Calculated properties

r²SCAN run on ordered Sc3Te0.5Se1.5 (P21/m, monoclinic) finished: ΔH_f = -1.29 eV/atom
r2SCAN+U+rVV10 run on Na2GaTiCl6 (P1, triclinic) finished: E_above_hull = 72 meV per atom, ρ = 2.51 g/cm^3
r²SCAN run on Mg2Pt2Ge (C2/c) finished: stiffness coefficient c11 = 218 GPa, stiffness coefficient c12 = 87.0 GPa, stiffness coefficient c13 = 73.1 GPa, stiffness coefficient c22 = 132 GPa, stiffness coefficient c23 = 78.3 GPa, stiffness coefficient c33 = 106 GPa
r²SCAN run on Th3B2N3 (Cmmm, orthorhombic) finished: shortest B–N distance = 1.51 angstrom, shortest Th–N distance = 2.43 angstrom
r2SCAN+rVV10 run on Ba2YInSe5 (Cmc21) finished: shear modulus μ = 23.0 GPa, Young's modulus E = 58.1 GPa, Poisson's ratio = 0.26, ρ = 5.42 g/cm^3, bulk modulus of elasticity = 39.5 GPa, A_U = 0.49
r²SCAN run on C24H14O4 (P-1, triclinic) finished: r²SCAN energy gap without spin-orbit interaction = 2.44 eV
r²SCAN run on Zr3Co4As4 (Pm, monoclinic) finished: V/N = 16.1 Å³/atom
r2SCAN+rVV10 run on La2Pd2Te (P4/mbm, tetragonal) finished: V/N = 24.6 Å³/atom